Crystal  Space group  Functional  Energy of formation [eV/atom]
rhombohedral BaThAsTe  R3m  r2SCAN+rVV10  -1.63
KInCl3F  P6322  r2SCAN  -1.99